DFT results

Task: estimate the rVV10 result for Sn₂PbGe₅Te₂Se₆ [Cm, #8] (remark: doubtful: the cell and its end members may not have kept one structure).
Answer: enthalpy of mixing ΔH_mix from the Pm end members SnGe₃TeSe₃ and SnPb₃TeSe₃ 24.25 meV atom⁻¹